First-principles data

Compound  Symmetry  Functional  Remark  Result
Sr3Te2S  P-3m1, trigonal  r2SCAN+rVV10  -  in-plane (ab) electron effective mass 0.38 mₑ; effective electron mass in the c direction 0.39 mₑ
RhBaF5  P212121, orthorhombic  HSE  -  calculated minimum direct energy gap 4.10 eV; calculated band gap with SOC 4.00 eV
PuBiK2S4  P2/m, monoclinic  r2SCAN+rVV10  -  bismuth electric field gradient (Vzz) 5.30 ×10²¹ V/m²; Bi quadrupolar asymmetry parameter ηQ 0.74; absolute value of the nuclear quadrupole coupling constant of bismuth 54.1 MHz; max. NQR freq. (Bi) 8.60 MHz
SnGa10Ag2  Fmmm, orthorhombic  r²SCAN  -  interband ε2 at 3 eV 7.7; interband ε2 at 5 eV 2.2
Sn3FeZr5  P63/mcm, hexagonal  r²SCAN  -  formation enthalpy -0.54 eV/atom
phenakite-type ZnLiAsO4  -  r²SCAN  -  average Bader volume of Li 3.0 Å3; average Bader volume of Zn 10.9 Å3; average Bader volume of As 7.7 Å3; average Bader volume of O 16.2 Å3
Ga2IrRhLa  I-4m2, tetragonal  r²SCAN  -  interband ε2 at 0.5 eV 31; interband ε2 at 0.75 eV 25; interband ε2 at 1 eV 22; interband ε2 at 1.25 eV 24; interband ε2 at 1.5 eV 24; interband ε2 at 2 eV 22
AlZn3Sc4  R-3m, rhombohedral  r²SCAN  metallic, and in good metals electrons carry most of the heat  κel at 300 K from the Wiedemann–Franz relation 27 W/(m·K); Pugh's ratio B/G 1.60; longitudinal wave velocity 5.79 km/s; shear wave velocity 3.38 km/s; average speed of sound 3.75 km/s; θD 420 K; minimal lattice thermal conductivity (k_min) 0.99 W/(m·K)